First-principles data

With PET-OMat-S (machine-learned potential), we obtain for orthorhombic Hf2Ta2C3N (#47) a ΔHf of -1.00 eV/atom.
With HSE06, we obtain for orthorhombic BaTiF6 (#67) a ΔHf of -3.71 eV/atom.